Simulation summary

Calculations on the complex formed by La at the Zr position and La at the Zr position in m-ZrO2 (charge -1, spin 1/2, about C1 symmetry, nucleus: Zr with 7 O at 2.05 to 2.27 Å, 2.18 Å from the atom with the most spin) with DD-PBE0 on HSE06 geometries (remark: this charge is never the stable one; the isotropic part is numerically unsure by about 3 MHz; the isotropic part lacks core polarization) yield an isotropic ⁹¹Zr HFCC of 9.88 MHz.

With DD-PBE0 on HSE06 geometries, we obtain for Ta at the Hf position in ordered Hf0.5Zr0.5O2 [Pc] (polar orthorhombic phase, Hf and Zr in alternate (001) planes, charge 0, spin 1/2, about C1 symmetry, nucleus: Zr with 7 O at 2.04 to 2.26 Å, 3.92 Å from the atom with the most spin) (remark: hardly checked against measurements for such a metal; the isotropic part is numerically unsure by about 3 MHz; the isotropic part lacks core polarization) an isotropic ⁹¹Zr HFCC of -3.78 MHz.

With PBEsol on HSE06 geometries, we obtain for the complex formed by P at the Si position and P at the Si position in zircon (ZrSiO4) (charge +1, spin 1/2, about Cs symmetry, nucleus: Zr with 8 O at 2.18 to 2.37 Å, with the most spin) (remark: hardly checked against measurements for such a metal; this charge is never the stable one; much of the isotropic part may be the PAW potential's error; the isotropic part is numerically unsure by about 3 MHz; the orbital term is left out, and may be large; the isotropic part lacks core polarization) an isotropic ⁹¹Zr HFCC of 91.2 MHz.